Computed values

Formula, Space group, System, Method, Result, experiment
B1 indium nitride, -, -1.6% isotropic strain within the (110) plane, rSCAN, computed minimum direct band gap 1.328 eV, unstrained InN (P63mc): band gap 0.7 eV (approximate)
ZrNbCN, P2_1/m, -, PET-OMat-S (machine-learned potential), G_VRH 132.3 GPa; polycrystalline Young's modulus (Hill) 336.8 GPa; Poisson's ratio (Hill) 0.273; longitudinal sound speed in the polycrystalline material 7.602 km s⁻¹; aggregate shear-wave velocity VS 4.251 km s⁻¹; θD^el 616.9 K, -
carbon tetrafluoride phase II, -, external pressure of 1 GPa, r2SCAN+D3(BJ), computed band-gap energy 10.70 eV, -
Sc2PC, R-3m, with the lattice vectors of Sc2PO, GGA-PBEsol, "density of states N(E) averaged over approximately EF ± 0.2 eV 0.513 states/eV per atom; avg. Fermi velocity vF 5.070 10⁵ m/s; direction-averaged Drude plasma frequency 5.302 eV; bare in-plane plasma frequency ωp,ab 5.520 eV; ħω_p,c 4.838 eV; ρ × λ (directional average) 10.02 10⁻¹⁶ Ω m²", -